Simulation summary

Q: What does GGA-PBE give for hexagonal TaMo2C3 [P-6m2] (+1.6% uniaxial strain along [0001])?
A: The mean lateral strain ε_lat is -0.310 %.

Q: What does GGA-PBEsol give for alpha-quartz SiO2 [P3221] (+1.5% uniaxial strain along [0001])?
A: The mean lateral strain ε_lat is -0.150 %.